Relaxed structures from a DFT study of Br on C's site in B4C (Cm)

They can include metastable forms and reference structures, such as a clean host or a free molecule. Learned potentials proposed many of the starting structures, and made any amorphous part.

A periodic cell (B96BrC23, net moment 1 μB), relaxed in DD-RSH-CAM with forces of up to 0.12 eV/Å left:
120
Lattice="-4.8622 0 8.8409 -8.7521 -5.594 -0.0004 8.7521 -5.594 0.0004" pbc="T T T"
B -4.394 -8.375 0.007
B 4.358 -8.399 0.001
B 0.835 -9.749 0.509
B 0.907 -7.041 0.451
B 5.218 -6.955 0.518
B -3.506 -6.947 0.541
B -3.516 -4.235 0.536
B 0.865 -4.16 0.511
B 5.212 -4.234 0.519
B 0.835 -1.446 0.51
B -2.029 -9.308 1.336
B -1.995 -7.521 1.323
B -0.536 -6.554 1.333
B -6.413 -6.508 1.299
B 2.402 -6.494 1.297
B -6.42 -4.693 1.295
B 2.378 -4.685 1.328
B -2.013 -3.687 1.328
B -2.025 -1.891 1.33
B -0.61 -10.279 1.419
B 3.798 -7.493 1.428
B -0.579 -4.697 1.386
B -4.964 -3.726 1.448
B 3.789 -3.682 1.438
B -0.611 -0.908 1.418
B -4.952 -7.451 1.452
B 1.014 -7.081 2.165
B 0.875 -9.73 2.269
B 5.299 -6.964 2.268
B -3.395 -6.935 2.303
B -3.409 -4.24 2.292
B 0.936 -4.191 2.258
B 5.298 -4.216 2.27
B 0.878 -1.462 2.257
B -7.076 -5.599 2.626
B 1.838 -5.611 2.747
B -2.553 -8.407 2.797
B 0.077 -5.692 2.759
B -2.575 -2.777 2.783
B -4.353 -8.372 2.911
B -8.803 -5.587 2.896
B -4.364 -2.802 2.914
C -3.015 -5.578 3.03
C 1.003 -8.39 3.071
C 5.427 -5.593 3.097
C 1.003 -2.823 3.106
B 4.083 -5.595 3.563
B -0.308 -7.925 3.688
B -1.55 -5.512 3.703
B -0.339 -2.88 3.655
Br -5.642 -5.576 3.911
C -1.678 -8.437 4.117
C 2.74 -5.598 4.073
C -1.692 -2.761 4.106
C -0.389 -6.436 4.156
C -5.084 -8.445 4.412
B 1.866 -8.332 4.397
C -9.496 -5.586 4.395
B 6.281 -5.594 4.431
B 1.887 -2.844 4.415
C -5.086 -2.729 4.424
B -2.902 -5.483 4.581
B -1.602 -9.756 4.933
B -1.765 -7.045 4.911
B 2.775 -4.257 4.946
B -1.677 -4.164 4.94
B -5.921 -7.142 5.023
B 2.782 -6.934 4.955
B -5.933 -4.018 5.032
B -1.602 -1.422 4.953
B -0.013 -6.446 5.732
B -4.463 -9.333 5.781
B -4.437 -7.552 5.821
B -8.837 -6.486 5.759
B -8.838 -4.692 5.752
B -0.116 -4.616 5.818
B -4.46 -1.85 5.799
B -3.025 -10.286 5.865
B -7.411 -7.483 5.857
B 1.348 -7.467 5.908
B -3.088 -6.483 5.944
B -7.426 -3.678 5.862
B 1.324 -3.694 5.876
B -4.464 -3.615 5.859
B -3.028 -0.891 5.878
B -3.122 -4.61 5.973
B -1.505 -9.756 6.69
B -5.886 -6.981 6.722
B -1.505 -6.999 6.668
B 2.848 -6.946 6.714
B -5.903 -4.187 6.73
B 2.84 -4.231 6.7
B -1.523 -4.14 6.695
B -1.509 -1.411 6.7
B -5.026 -8.421 7.228
B -9.381 -5.585 7.214
B -0.653 -5.573 7.187
B -6.819 -8.393 7.342
B -11.181 -5.585 7.327
B -2.439 -5.563 7.344
B -5.037 -2.756 7.255
B -6.819 -2.78 7.351
C -1.353 -8.375 7.51
C -5.747 -5.587 7.496
C 2.968 -5.585 7.537
C -1.373 -2.768 7.532
B -2.705 -8.402 7.942
B -7.086 -5.588 8.012
B 1.617 -5.593 7.999
B -2.723 -2.803 7.979
C -4.042 -8.418 8.464
C -8.429 -5.59 8.501
C 0.277 -5.596 8.494
C -4.062 -2.794 8.502
C -7.54 -8.4 8.817
C -11.924 -5.598 8.795
B -4.855 -5.604 8.802
C -3.123 -5.58 8.8
B 3.856 -5.594 8.836
C -7.536 -2.784 8.822

A periodic cell (B96BrC23, charge -1, net moment 2 μB), relaxed in DD-RSH-CAM with forces of up to 0.10 eV/Å left:
120
Lattice="-4.8622 0 8.8409 -8.7521 -5.594 -0.0004 8.7521 -5.594 0.0004" pbc="T T T"
B -4.386 -8.366 0.014
B 4.358 -8.396 0
B 8.716 -5.605 0.006
B 0.915 -7.048 0.443
B 0.831 -9.758 0.52
B -3.498 -6.94 0.547
B 5.215 -6.949 0.515
B -3.509 -4.229 0.542
B 0.884 -4.169 0.488
B 5.221 -4.227 0.52
B 0.822 -1.464 0.534
B -2.023 -9.305 1.341
B -1.982 -7.517 1.323
B -0.524 -6.55 1.321
B -6.431 -6.534 1.327
B 2.408 -6.499 1.274
B -6.429 -4.71 1.309
B 2.391 -4.686 1.315
B -2.004 -3.676 1.329
B -2.031 -1.889 1.335
B -0.612 -10.284 1.426
B 3.796 -7.492 1.417
B -0.557 -4.698 1.352
B -4.97 -3.728 1.448
B 3.799 -3.677 1.439
B -0.623 -0.914 1.43
B -4.945 -7.446 1.463
B 1.03 -7.084 2.151
B 0.964 -4.198 2.228
B 0.866 -9.739 2.283
B 5.291 -6.958 2.266
B -3.367 -6.917 2.307
B -3.415 -4.223 2.295
B 5.303 -4.207 2.273
B 0.817 -1.516 2.312
B -7.097 -5.626 2.641
B 0.083 -5.691 2.744
B 1.841 -5.623 2.728
B -2.545 -8.399 2.805
B -2.585 -2.76 2.803
B -4.346 -8.364 2.913
B -8.818 -5.603 2.911
B -4.372 -2.795 2.904
C -2.996 -5.55 3.029
C 0.991 -8.383 3.072
C 5.425 -5.583 3.102
C 0.891 -2.902 3.148
B 4.078 -5.59 3.559
B -1.472 -5.298 3.614
B -0.323 -7.887 3.686
B -0.475 -3.322 3.772
Br -5.642 -5.58 3.915
C -1.672 -8.444 4.126
C -0.417 -6.396 4.146
C 2.736 -5.598 4.068
C -1.748 -2.696 4.136
C -5.089 -8.447 4.406
B 1.859 -8.329 4.394
C -9.502 -5.586 4.407
B 6.273 -5.582 4.445
B 1.844 -2.862 4.406
C -5.088 -2.725 4.416
B -2.836 -5.517 4.551
B -1.6 -9.757 4.939
B -1.736 -7.062 4.92
B 2.781 -6.933 4.949
B 2.771 -4.253 4.944
B -1.676 -4.097 4.937
B -5.93 -7.157 5.013
B -5.931 -4.015 5.025
B -1.61 -1.401 4.954
B -0.02 -6.433 5.71
B -4.462 -9.329 5.782
B -4.433 -7.55 5.812
B -8.841 -6.484 5.763
B -8.839 -4.69 5.758
B -0.104 -4.573 5.812
B -4.452 -3.615 5.842
B -4.458 -1.846 5.794
B -3.025 -10.275 5.877
B -7.413 -7.482 5.856
B 1.344 -7.459 5.899
B -3.074 -6.487 5.908
B -7.426 -3.674 5.859
B 1.337 -3.687 5.896
B -3.031 -0.875 5.89
B -3.1 -4.614 5.954
B -1.505 -9.751 6.697
B -5.885 -6.982 6.713
B -1.497 -6.995 6.666
B 2.849 -6.945 6.708
B -5.897 -4.186 6.72
B 2.85 -4.229 6.704
B -1.535 -4.13 6.705
B -1.513 -1.402 6.706
B -5.017 -8.418 7.225
B -9.381 -5.581 7.22
B -0.642 -5.554 7.17
B -5.033 -2.757 7.244
B -6.807 -8.389 7.346
B -11.184 -5.582 7.342
B -2.418 -5.573 7.33
B -6.818 -2.776 7.346
C -1.348 -8.369 7.51
C -5.743 -5.586 7.482
C 2.973 -5.587 7.54
C -1.369 -2.757 7.545
B -2.698 -8.402 7.945
B -7.078 -5.585 8.013
B 1.619 -5.589 7.994
B -2.722 -2.799 7.976
C -4.036 -8.431 8.464
C -8.42 -5.584 8.504
C 0.28 -5.586 8.489
C -4.063 -2.793 8.493
C -7.53 -8.395 8.821
C -11.93 -5.609 8.813
B -4.839 -5.604 8.782
C -3.102 -5.595 8.778
C -7.537 -2.777 8.82

A periodic cell (B96BrC23, charge -2, net moment 1 μB), relaxed in DD-RSH-CAM with forces of up to 0.13 eV/Å left:
120
Lattice="-4.8622 0 8.8409 -8.7521 -5.594 -0.0004 8.7521 -5.594 0.0004" pbc="T T T"
B 8.708 -5.582 0.002
B -4.385 -2.83 0.021
B 4.358 -2.79 0
B 0.917 -4.133 0.436
B 0.813 -9.717 0.531
B -3.502 -6.963 0.541
B 0.892 -7.007 0.46
B 5.223 -6.964 0.52
B 5.215 -4.236 0.518
B 0.828 -1.426 0.514
B -3.494 -4.253 0.553
B -2.036 -9.302 1.343
B -1.991 -7.519 1.319
B -6.436 -6.479 1.312
B -0.536 -6.478 1.314
B 2.392 -6.505 1.303
B -6.438 -4.653 1.323
B 2.41 -4.683 1.253
B -0.518 -4.641 1.313
B -1.978 -3.684 1.327
B -2.02 -1.896 1.336
B -0.628 -10.27 1.424
B -4.969 -7.452 1.447
B 3.803 -7.508 1.434
B 3.791 -3.688 1.41
B -0.617 -0.9 1.425
B -4.943 -3.742 1.469
B 1.037 -4.106 2.14
B 0.973 -6.986 2.188
B 0.795 -9.651 2.317
B -3.416 -6.971 2.296
B 5.308 -6.985 2.274
B -3.343 -4.291 2.314
B 5.288 -4.228 2.265
B 0.86 -1.448 2.281
B -7.105 -5.554 2.64
B 1.832 -5.559 2.711
B 0.08 -5.501 2.73
B -2.594 -8.43 2.823
B -2.539 -2.794 2.81
B -4.382 -8.388 2.896
B -8.823 -5.579 2.91
B -4.343 -2.827 2.913
C -2.976 -5.663 3.035
C 0.833 -8.249 3.134
C 5.421 -5.607 3.102
C 0.985 -2.809 3.063
B 4.07 -5.602 3.549
B -1.399 -6.072 3.598
B -0.609 -7.69 3.677
B -0.333 -3.328 3.673
Br -5.638 -5.592 3.914
C 2.729 -5.589 4.058
C -1.662 -2.735 4.127
C -1.774 -8.499 4.163
C -0.454 -4.814 4.155
C -5.096 -8.462 4.409
B 1.777 -8.311 4.395
C -9.504 -5.601 4.408
B 6.269 -5.607 4.447
B 1.849 -2.861 4.385
C -5.095 -2.738 4.4
B -2.758 -5.677 4.538
B -1.608 -9.789 4.949
B 2.754 -6.939 4.932
B 2.775 -4.255 4.942
B -1.715 -4.109 4.934
B -1.598 -1.426 4.936
B -5.941 -7.172 5.012
B -1.716 -7.127 4.998
B -5.946 -4.011 5
B -0.03 -4.763 5.702
B -4.464 -9.343 5.791
B -4.456 -7.567 5.829
B -7.432 -7.511 5.849
B -0.124 -6.613 5.84
B -8.845 -6.502 5.762
B -8.843 -4.71 5.761
B -7.429 -3.693 5.85
B -4.438 -3.642 5.802
B -4.468 -1.863 5.77
B -3.03 -10.308 5.884
B 1.321 -7.488 5.897
B -3.067 -4.694 5.884
B 1.332 -3.729 5.895
B -3.03 -0.909 5.877
B -3.106 -6.561 5.961
B -1.514 -9.787 6.706
B -1.558 -7.056 6.73
B -5.906 -6.997 6.709
B 2.847 -6.956 6.694
B -5.894 -4.197 6.697
B -1.503 -4.185 6.671
B 2.842 -4.237 6.7
B -1.509 -1.437 6.697
B -5.041 -8.424 7.233
B -9.384 -5.607 7.221
B -0.65 -5.632 7.178
B -5.02 -2.766 7.216
B -6.825 -8.407 7.339
B -11.188 -5.605 7.339
B -2.422 -5.598 7.329
B -6.809 -2.793 7.34
C -5.746 -5.593 7.465
C 2.962 -5.597 7.534
C -1.346 -2.813 7.514
C -1.375 -8.442 7.562
B -2.698 -2.805 7.94
B -2.728 -8.373 7.976
B -7.074 -5.599 8.015
B 1.603 -5.595 7.976
C -4.074 -8.393 8.479
C -8.417 -5.603 8.503
C 0.274 -5.597 8.498
C -4.037 -2.749 8.455
C -7.539 -8.409 8.816
C -11.938 -5.576 8.81
B -4.829 -5.582 8.76
C -3.092 -5.571 8.763
C -7.531 -2.789 8.819

A periodic cell (B96BrC23, charge -3), relaxed in DD-RSH-CAM with forces of up to 0.13 eV/Å left:
120
Lattice="-4.8622 0 8.8409 -8.7521 -5.594 -0.0004 8.7521 -5.594 0.0004" pbc="T T T"
B 8.704 -5.581 0.003
B -4.383 -2.831 0.022
B 0.92 -4.136 0.436
B 0.813 -9.713 0.533
B -3.501 -6.965 0.538
B 0.885 -7.008 0.473
B 5.224 -6.961 0.512
B 5.218 -4.236 0.514
B 0.833 -1.426 0.51
B -3.492 -4.252 0.557
B -2.035 -9.296 1.344
B -1.991 -7.514 1.325
B -6.436 -6.475 1.311
B -0.537 -6.472 1.331
B 2.393 -6.504 1.304
B 2.415 -4.685 1.25
B -6.44 -4.648 1.327
B -0.511 -4.645 1.318
B -1.975 -3.687 1.335
B -2.02 -1.899 1.333
B -0.63 -10.267 1.425
B -4.97 -7.454 1.44
B 3.803 -7.505 1.429
B 3.792 -3.687 1.403
B -0.616 -0.9 1.422
B -4.944 -3.736 1.469
B 1.046 -4.104 2.138
B 0.971 -6.979 2.204
B 0.791 -9.643 2.325
B -3.422 -6.966 2.291
B 5.308 -6.981 2.269
B -3.35 -4.29 2.316
B 5.287 -4.223 2.262
B 0.862 -1.445 2.279
B -7.104 -5.55 2.645
B 1.842 -5.558 2.709
B -2.592 -8.425 2.825
B 0.091 -5.489 2.753
B -2.545 -2.788 2.809
B -4.383 -8.389 2.891
B -8.823 -5.576 2.909
B -4.345 -2.825 2.912
C -2.987 -5.658 3.027
C 5.421 -5.602 3.1
C 0.974 -2.805 3.06
C 0.837 -8.244 3.151
B 4.071 -5.608 3.549
B -1.446 -6.019 3.606
B -0.363 -3.311 3.668
B -0.585 -7.638 3.75
Br -5.628 -5.6 3.914
C 2.734 -5.595 4.062
C -0.451 -4.784 4.11
C -1.685 -2.722 4.131
C -1.774 -8.481 4.156
C -5.101 -8.464 4.405
B 1.784 -8.314 4.405
C -9.506 -5.597 4.408
B 6.268 -5.594 4.45
B 1.837 -2.866 4.384
C -5.088 -2.743 4.405
B -2.799 -5.697 4.552
B -1.607 -9.77 4.947
B 2.752 -6.946 4.938
B 2.78 -4.256 4.939
B -1.727 -4.133 4.899
B -1.61 -1.42 4.938
B -5.943 -7.181 5.012
B -1.705 -7.098 4.989
B -5.936 -4.017 5.003
B -0.004 -4.816 5.658
B -4.462 -9.338 5.794
B -4.458 -7.565 5.839
B -7.437 -7.521 5.847
B -0.119 -6.645 5.841
B -8.849 -6.504 5.759
B -8.842 -4.711 5.76
B -4.427 -3.643 5.805
B -4.467 -1.864 5.771
B -3.028 -10.299 5.886
B 1.317 -7.51 5.923
B -3.059 -4.69 5.885
B 1.333 -3.755 5.89
B -7.417 -3.706 5.855
B -3.034 -0.9 5.88
B -3.128 -6.557 5.965
B -1.491 -4.197 6.647
B -1.511 -9.786 6.708
B -1.543 -7.058 6.744
B -5.912 -7.004 6.709
B 2.85 -6.964 6.697
B -5.883 -4.206 6.702
B 2.847 -4.24 6.698
B -1.512 -1.438 6.697
B -5.045 -8.428 7.235
B -9.386 -5.609 7.219
B -0.659 -5.635 7.172
B -5.013 -2.772 7.219
B -6.828 -8.416 7.335
B -11.189 -5.603 7.339
B -2.424 -5.624 7.33
B -6.797 -2.804 7.346
C -5.745 -5.602 7.472
C 2.963 -5.601 7.532
C -1.332 -2.819 7.502
C -1.377 -8.453 7.573
B 1.589 -5.591 7.931
B -2.69 -2.838 7.908
B -2.728 -8.352 7.977
B -7.071 -5.598 8.022
C -4.076 -8.389 8.482
C -8.419 -5.602 8.501
C 0.274 -5.594 8.49
C -4.021 -2.752 8.451
C -7.539 -8.41 8.815
C -11.939 -5.573 8.811
B -4.824 -5.585 8.766
C -3.087 -5.577 8.764
C -7.527 -2.788 8.822
B -0.502 -2.791 8.834

A periodic cell (B96BrC23, charge +1), relaxed in DD-RSH-CAM with forces of up to 0.14 eV/Å left:
120
Lattice="-4.8622 0 8.8409 -8.7521 -5.594 -0.0004 8.7521 -5.594 0.0004" pbc="T T T"
B 4.312 -8.385 0.006
B 8.715 -5.602 0.007
B 4.326 -2.813 0.007
B 0.829 -9.756 0.522
B -3.632 -6.962 0.526
B 0.873 -7.039 0.54
B 5.207 -6.96 0.53
B -3.653 -4.246 0.518
B 0.878 -4.161 0.539
B 5.205 -4.247 0.535
B 0.831 -1.446 0.521
B -2.055 -7.553 1.328
B -6.416 -6.514 1.299
B -6.418 -4.696 1.296
B -2.079 -3.637 1.33
B -0.61 -10.285 1.438
B -2.042 -9.328 1.351
B 2.381 -6.496 1.361
B 2.386 -4.705 1.361
B -2.036 -1.879 1.354
B -0.609 -0.911 1.441
B -5.006 -7.512 1.462
B 3.777 -7.472 1.455
B -0.508 -6.532 1.481
B -0.473 -4.678 1.5
B -5.016 -3.684 1.461
B 3.778 -3.72 1.457
B -1.977 -5.5 1.562
B 0.904 -9.749 2.266
B -3.501 -6.984 2.287
B 0.969 -7.019 2.319
B 5.286 -6.965 2.287
B -3.515 -4.21 2.292
B 0.979 -4.178 2.325
B 5.288 -4.229 2.287
B 0.904 -1.452 2.266
B -7.039 -5.602 2.641
B -2.584 -8.404 2.792
C -2.977 -5.594 2.82
B 1.873 -5.601 2.821
B -2.594 -2.788 2.796
B -4.383 -8.393 2.943
B -8.78 -5.599 2.915
B -4.39 -2.796 2.943
B 0.106 -5.602 2.996
C 1.068 -8.403 3.121
C 5.448 -5.598 3.096
C 1.067 -2.795 3.126
B -0.286 -8.406 3.597
B 4.116 -5.598 3.588
B -0.286 -2.789 3.606
Br -5.603 -5.595 3.941
C -1.631 -8.399 4.076
C 2.788 -5.598 4.123
C -1.634 -2.799 4.074
B -2.417 -5.597 4.311
C -9.482 -5.599 4.403
C -0.683 -5.601 4.424
B 6.298 -5.6 4.423
C -5.085 -8.447 4.452
B 1.908 -8.363 4.455
B 1.912 -2.835 4.456
C -5.086 -2.75 4.453
B -1.583 -9.756 4.948
B -1.571 -7.032 4.932
B -1.568 -4.167 4.934
B -1.585 -1.443 4.948
B 2.799 -6.942 4.985
B 2.8 -4.255 4.986
B -5.919 -7.132 5.082
B -5.921 -4.064 5.082
B -4.449 -9.318 5.814
B -4.424 -7.524 5.836
B -8.828 -6.5 5.777
B -3.026 -6.497 5.811
B -0.074 -6.5 5.785
B -8.826 -4.707 5.772
B -3.024 -4.694 5.809
B -0.072 -4.702 5.781
B -4.425 -3.678 5.838
B -4.448 -1.885 5.81
B -3.025 -10.288 5.858
B -7.411 -7.49 5.893
B 1.348 -7.472 5.882
B -7.414 -3.703 5.894
B 1.348 -3.72 5.886
B -3.028 -0.906 5.861
B -1.513 -9.77 6.692
B -1.52 -7.018 6.679
B 2.859 -6.966 6.731
B -1.515 -4.177 6.683
B 2.858 -4.229 6.731
B -1.517 -1.43 6.692
B -5.918 -6.947 6.806
B -5.92 -4.247 6.804
B -9.389 -5.601 7.211
B -0.643 -5.599 7.215
B -5.018 -8.398 7.259
B -11.188 -5.599 7.311
B -2.426 -5.598 7.305
B -5.019 -2.797 7.258
B -6.821 -8.4 7.358
B -6.824 -2.796 7.355
C -1.394 -8.388 7.508
C -1.387 -2.809 7.511
C 2.97 -5.598 7.551
C -5.868 -5.595 7.662
B -2.732 -8.399 7.989
B 1.622 -5.598 8.023
B -2.727 -2.799 7.99
C -4.062 -8.397 8.531
C -8.572 -5.602 8.52
C 0.278 -5.602 8.517
C -4.06 -2.803 8.529
B -7.089 -5.589 8.66
C -7.551 -8.405 8.825
C -11.928 -5.601 8.793
B -4.807 -5.601 8.817
C -3.129 -5.601 8.816
C -7.562 -2.797 8.819

A periodic cell (B96BrC23, charge +1), relaxed in HSE06:
120
Lattice="-4.8622 0 8.8409 -8.7521 -5.594 -0.0004 8.7521 -5.594 0.0004" pbc="T T T"
B 0.836 -9.747 0.499
B 0.892 -7.042 0.489
B -3.516 -6.941 0.535
B 5.215 -6.949 0.521
B -3.511 -4.227 0.529
B 0.873 -4.165 0.517
B 5.219 -4.224 0.521
B 0.838 -1.439 0.505
B -2.027 -9.288 1.332
B -2.003 -7.493 1.335
B -6.411 -6.503 1.293
B 2.413 -6.501 1.296
B -6.412 -4.689 1.287
B 2.397 -4.69 1.325
B -2.004 -3.689 1.335
B -2.028 -1.888 1.33
B -0.611 -10.271 1.411
B -4.959 -7.455 1.441
B 3.799 -7.495 1.425
B -0.539 -6.524 1.403
B -0.554 -4.699 1.413
B -4.961 -3.717 1.442
B 3.796 -3.682 1.432
B -0.612 -0.904 1.413
B 0.89 -9.741 2.244
B 1.013 -7.052 2.208
B 0.882 -1.457 2.245
B 5.299 -6.961 2.268
B -3.427 -6.925 2.299
B -3.429 -4.227 2.276
B 0.954 -4.197 2.258
B 5.304 -4.206 2.268
B -7.081 -5.599 2.617
B 1.896 -5.614 2.734
B -2.57 -8.382 2.781
B -2.577 -2.776 2.773
B -4.36 -8.372 2.91
B 0.177 -5.686 2.851
B -8.802 -5.593 2.884
B -4.365 -2.801 2.914
C -3.081 -5.561 3.029
C 1.055 -8.393 3.089
C 5.443 -5.583 3.086
C 1.017 -2.817 3.096
B -0.3 -8.329 3.574
B 4.105 -5.592 3.565
B -0.33 -2.844 3.609
B -1.722 -5.474 3.781
Br -5.674 -5.58 3.92
C -1.643 -8.368 4.091
C 2.768 -5.602 4.08
C -1.68 -2.794 4.102
C -0.372 -5.84 4.328
C -5.087 -8.443 4.412
B 1.895 -8.34 4.43
C -9.489 -5.582 4.39
B 6.293 -5.585 4.417
B 1.887 -2.844 4.414
C -5.086 -2.737 4.436
B -3.027 -5.412 4.605
B -1.591 -9.736 4.943
B -1.613 -6.975 4.915
B 2.784 -4.257 4.942
B -1.587 -1.422 4.943
B -5.927 -7.148 5.031
B 2.794 -6.932 4.961
B -1.828 -4.141 4.977
B -5.93 -4.028 5.059
B -0.113 -4.712 5.719
B -4.463 -9.33 5.782
B -4.437 -7.557 5.817
B -8.83 -6.484 5.756
B -0.029 -6.498 5.766
B -8.835 -4.687 5.757
B -4.459 -1.859 5.806
B -3.024 -10.281 5.855
B -7.418 -7.496 5.859
B 1.357 -7.467 5.892
B -3.076 -6.501 5.931
B -7.423 -3.677 5.878
B 1.318 -3.718 5.851
B -4.487 -3.625 5.905
B -3.021 -0.892 5.864
B -3.18 -4.642 6.049
B -1.509 -9.754 6.692
B -5.892 -6.985 6.73
B -1.516 -6.999 6.669
B 2.847 -6.942 6.719
B -1.517 -4.166 6.662
B 2.837 -4.232 6.695
B -1.504 -1.415 6.69
B -5.918 -4.188 6.76
B -5.03 -8.42 7.228
B -9.382 -5.584 7.209
B -0.652 -5.593 7.196
B -6.826 -8.404 7.335
B -11.179 -5.589 7.317
B -5.049 -2.748 7.273
B -2.44 -5.58 7.356
B -6.827 -2.769 7.359
C -1.364 -8.374 7.507
C -5.754 -5.595 7.524
C 2.963 -5.581 7.536
C -1.37 -2.795 7.504
B -2.714 -8.39 7.959
B -7.094 -5.593 8.032
B 1.616 -5.582 8.004
B -2.722 -2.802 7.973
C -4.053 -8.406 8.477
C -8.442 -5.584 8.501
C 0.277 -5.585 8.5
C -4.057 -2.791 8.509
C -7.537 -8.387 8.819
B -0.503 -8.394 8.839
C -11.924 -5.592 8.79
B -4.853 -5.601 8.832
C -3.112 -5.596 8.819
B 3.855 -5.591 8.83
C -7.539 -2.777 8.825
B -0.506 -2.783 8.84

A periodic cell (B96BrC23, charge +1), relaxed in DD-RSH-CAM:
120
Lattice="-4.8622 0 8.8409 -8.7521 -5.594 -0.0004 8.7521 -5.594 0.0004" pbc="T T T"
B 0.836 -9.746 0.499
B 0.892 -7.044 0.488
B -3.517 -6.939 0.535
B 5.214 -6.948 0.521
B -3.512 -4.228 0.528
B 0.872 -4.164 0.516
B 5.218 -4.225 0.52
B 0.838 -1.44 0.505
B -2.027 -9.288 1.331
B -2.003 -7.493 1.335
B -6.41 -6.503 1.293
B 2.413 -6.501 1.295
B -6.412 -4.689 1.287
B 2.397 -4.69 1.325
B -2.004 -3.69 1.335
B -2.028 -1.888 1.329
B -0.612 -10.27 1.411
B -4.96 -7.455 1.441
B 3.798 -7.494 1.425
B -0.54 -6.525 1.403
B -0.555 -4.699 1.413
B -4.962 -3.717 1.442
B 3.795 -3.683 1.431
B -0.613 -0.905 1.413
B 0.891 -9.74 2.245
B 1.014 -7.053 2.208
B 0.883 -1.459 2.247
B 5.299 -6.959 2.268
B -3.427 -6.924 2.3
B -3.428 -4.229 2.277
B 0.955 -4.196 2.259
B 5.305 -4.207 2.268
B -7.081 -5.599 2.619
B 1.896 -5.614 2.735
B -2.57 -8.382 2.782
B -2.576 -2.776 2.775
B -4.361 -8.373 2.912
B 0.177 -5.687 2.854
B -8.803 -5.593 2.887
B -4.365 -2.801 2.917
C -3.081 -5.561 3.029
C 1.056 -8.393 3.089
C 5.444 -5.583 3.086
C 1.018 -2.817 3.096
B -0.299 -8.328 3.575
B 4.106 -5.592 3.565
B -0.329 -2.845 3.611
B -1.722 -5.473 3.779
Br -5.67 -5.58 3.918
C -1.643 -8.368 4.091
C 2.767 -5.601 4.079
C -1.681 -2.793 4.102
C -0.373 -5.843 4.327
C -5.086 -8.443 4.411
B 1.895 -8.34 4.428
C -9.489 -5.582 4.389
B 6.293 -5.585 4.416
B 1.887 -2.844 4.412
C -5.086 -2.736 4.434
B -3.03 -5.411 4.603
B -1.592 -9.735 4.942
B -1.614 -6.977 4.915
B 2.784 -4.258 4.941
B -1.588 -1.423 4.943
B -5.927 -7.147 5.03
B 2.794 -6.931 4.961
B -1.829 -4.14 4.976
B -5.93 -4.029 5.058
B -0.112 -4.711 5.719
B -4.463 -9.33 5.782
B -4.437 -7.556 5.817
B -8.829 -6.484 5.755
B -0.029 -6.499 5.765
B -8.835 -4.687 5.756
B -4.459 -1.859 5.806
B -3.025 -10.28 5.855
B -7.418 -7.494 5.858
B 1.357 -7.466 5.892
B -3.077 -6.501 5.931
B -7.424 -3.678 5.878
B 1.318 -3.718 5.851
B -4.486 -3.625 5.905
B -3.022 -0.893 5.864
B -3.18 -4.641 6.05
B -1.508 -9.753 6.692
B -5.891 -6.983 6.73
B -1.514 -7.001 6.67
B 2.847 -6.941 6.72
B -1.516 -4.165 6.663
B 2.838 -4.233 6.696
B -1.503 -1.417 6.69
B -5.917 -4.189 6.761
B -5.029 -8.42 7.23
B -9.382 -5.584 7.211
B -0.651 -5.593 7.197
B -6.826 -8.403 7.337
B -11.179 -5.589 7.32
B -5.049 -2.748 7.274
B -2.44 -5.58 7.358
B -6.828 -2.769 7.361
C -1.363 -8.374 7.507
C -5.752 -5.595 7.524
C 2.965 -5.581 7.536
C -1.369 -2.795 7.504
B -2.713 -8.391 7.959
B -7.093 -5.593 8.032
B 1.617 -5.582 8.005
B -2.722 -2.803 7.973
C -4.053 -8.406 8.476
C -8.442 -5.584 8.501
C 0.277 -5.585 8.499
C -4.057 -2.791 8.509
C -7.537 -8.387 8.818
B -0.503 -8.394 8.838
C -11.923 -5.592 8.79
B -4.853 -5.601 8.83
C -3.112 -5.595 8.818
B 3.856 -5.591 8.828
C -7.539 -2.777 8.824
B -0.505 -2.784 8.838
